DFT results

Q: What does DD-RSH-CAM+SOC give for barium calcium sulfide (BaCaS₂) (No. 194)?
A: The computed largest energy gap near the Fermi level is 3.677 eV and the computed energy of the lowest unoccupied state relative to the highest occupied state is 3.677 eV.

Task: estimate the r2SCAN+rVV10 result for a (0 1 0) slab of zirconium iridium phosphide (Zr₂IrP) (No. 11) (thickness t = 5.7 Å).
Answer: DOS near E_F (about ±0.2 eV) 0.840 states/eV per atom

Q: What does GGA-PBEsol give for a neutral Mn_Al center (site 2 of 2) in intermetallic MnRu₅Al₄ (No. 123) (40-atom host supercell)?
A: The DOS near E_F (about ±0.4 eV) is 0.696 states/eV per atom, the spin polarization around the Fermi energy is 22.42 % and the highest spin moment of any atom is 2.543 μ_B.

Q: What does HSE06 give for the (11-20) surface of BaIrGa2 (R-3m) (12.8 Å film) (remark: doubtful: it includes the strain energy of another functional's geometry)?
A: The γ_surf is 0.9 J/m².

Task: estimate the HSE06 result for Ga substituting for Si (5-fold site) in Y2NbIr4Si3 (P-4m2) (1 in 12).
Answer: DOS near E_F (about ±0.4 eV) 0.410 states/eV per atom

Task: estimate the r2SCAN+D4 result for a neutral Te_I center in BiTeO₃I (No. 14) (24-atom host supercell).
Answer: total spin moment per cell 1 μ_B and highest spin moment of any atom 0.469 μ_B

Q: What does SevenNet-l3i5 (machine-learned potential) give for As substituting for Si in CeMo2CSi2 (P4/mmm) (1 in 8)?
A: The substitution energy is -0.2 eV.

Q: What does r2SCAN+SOC give for a neutral Cu vacancy (next to 8 Al and 2 Ru) in RuIrCu2Al8 (C222) (36-atom cell)?
A: The DOS near E_F (about ±0.4 eV) is 0.358 states/eV per atom.

Task: estimate the HSE06 result for a (112̄0) slab of hafnium gallium carbide (Hf₂GaC) (No. 166) (thickness t = 4.9 Å).
Answer: DOS near E_F (about ±0.2 eV) 0.461 states/eV per atom

Q: What does evGW@r2SCAN give for Al₅GaAs₃Sb₃ (No. 6)?
A: The computed largest energy gap near the Fermi level is 1.427 eV and the computed energy of the lowest unoccupied state relative to the highest occupied state is 1.427 eV.

Task: estimate the SevenNet-0 (machine-learned potential) result for a neutral Cr-on-Fe antisite in Cr2FeGaN (P4/mmm) (30-atom cell, from the pure elements).
Answer: defect formation enthalpy ΔH_f -0.5 eV

Q: What does SevenNet-l3i5 (machine-learned potential) give for a neutral Hf_Sn center in a sheet of hafnium tin platinum selenide (HfSnPtSe₆) (36-atom supercell, elemental reference states)?
A: The defect formation enthalpy ΔH_f is -2.8 eV.

Task: estimate the PET-OMat-S (machine-learned potential) result for intermetallic EuZnAl₃ (No. 22).
Answer: average volume per atom 21 Å^3/atom

Task: estimate the HSE06 result for intermetallic Rh₅NiAl₄ (1 1 0) (No. 123) (thickness t = 8.4 Å).
Answer: DOS near E_F (about ±0.2 eV) 0.279 states/eV per atom, spin polarization around the Fermi energy 2.40 % and highest spin moment of any atom 1.425 μ_B

Task: estimate the HSE12s result for the (110) surface of LiO (Pnma) (7.9 Å film).
Answer: ionization energy 6.0 eV

Task: estimate the TASK result for a freestanding sheet of Pt₃SnS₄Se₄ (No. 8) (1-layer slab) (remark: doubtful).
Answer: ionization energy 6.2 eV

Q: What does HSE06 give for a vanadium-on-Si substitution in CdLi₂SiS₄ (No. 82) (1/4 substitution) (remark: doubtful)?
A: The computed largest energy gap near the Fermi level is 1.920 eV.
Experimentally, undoped CdLi2SiS4 (orthorhombic, Pmn21) has a band gap of 3.76 eV.

Q: What does optB86b-vdW give for CdMg₂S₂Se (1 0 0) (No. 36) (thickness t = 6.2 Å)?
A: The CBM depth below vacuum is 3.5 eV.

Task: estimate the SCAN result for Li2CuPS4 (Aem2).
Answer: computed energy gap 2.2 eV

Q: What does HSE03 give for a (1 0 0) slab of scandium nickel phosphide (ScNi₂P₂) (No. 139) (thickness t = 5.6 Å)?
A: The vacuum work function is 4.3 eV.

Q: What does MS0 give for nickel tin antimonide (Ni₁₅Sn₄Sb) (No. 123) (remark: doubtful: it includes the strain energy of another functional's geometry)?
A: The heat of formation is -0.2 eV/atom.

Task: estimate the r2SCAN+D3(BJ) result for Bi₂ScSbSe₆ (No. 8).
Answer: directionally averaged hole effective mass (harmonic mean) 0.563 m_0

Q: What does MS1 give for CuSrAsF (1 0 0) (No. 129) (thickness t = 10.2 Å)?
A: The vacuum work function is 3.4 eV.

Q: What does GGA-PBEsol give for barium silver copper antimonide (BaAgCuSb₂) (No. 129) (remark: without LO-TO splitting)?
A: The highest-frequency Γ mode without LO–TO splitting is 179 1/cm.

Task: estimate the GGA-PBEsol result for a neutral Cᵢ center in intermetallic CoPt₆Sn (No. 123) (32-atom host supercell).
Answer: DOS near E_F (about ±0.4 eV) 0.960 states/eV per atom, spin polarization around the Fermi energy -0.43 % and highest spin moment of any atom 2.167 μ_B

Q: What does optPBE-vdW give for the (100) surface of IrRh2Zn (I4/mmm) (7.6 Å film)?
A: The DOS near E_F (about ±0.2 eV) is 1.207 states/eV per atom.

Task: estimate the r²SCAN result for intermetallic Ni₃Fe₅ (No. 65) (remark: doubtful: it relaxed to a cell whose proportions differ from the given one's by over 8%).
Answer: DOS near E_F (about ±0.4 eV) 0.675 states/eV per atom, spin polarization around the Fermi energy -61.05 %, max. Γ phonon freq. (computed cell) 311.6 1/cm and highest spin moment of any atom 2.977 μ_B

Q: What does r²SCAN give for an As_Se center (site 2 of 2) in Pb₃SSeTe (No. 156) (1/6 substitution)?
A: The unit-cell edge length a is 4.388 Å, the lattice constant c is 21.54 Å, the ⟨d_NN⟩ (dopant site, 6-fold coordination) is 2.999 Å and the ΔV/V (per-atom volumes) is -0.766 %.

Q: What does PBEsol+DMFT give for Al substituting for Ge in Fe13Ge3 (Pm-3m) (1 in 6)?
A: The largest lasting magnetic moment of any d shell in the paramagnetic regime is 2.400 μ_B and the maximum short-time (τ = 0) d-shell moment is 2.640 μ_B.

Q: What does HSE06 give for a Cl_O center in hexalithium uranate (Li₆UO₆) (No. 166) (1/24 substitution)?
A: The computed energy of the lowest unoccupied state relative to the highest occupied state is 1.927 eV, the total spin moment per cell is 1 μ_B and the highest spin moment of any atom is 1.079 μ_B.

Q: What does HSE06 give for a Sn_As center in tetragonal Cu₃AsS₄ (1/4 substitution) (remark: doubtful: it includes the strain energy of another functional's geometry)?
A: The substitution energy is -0.5 eV.

Task: estimate the r²SCAN result for Al substituting for Mn in K2MnH6 (Fm-3m) (1 in 4).
Answer: computed largest energy gap near the Fermi level 2.256 eV and computed energy of the lowest unoccupied state relative to the highest occupied state 0.000 eV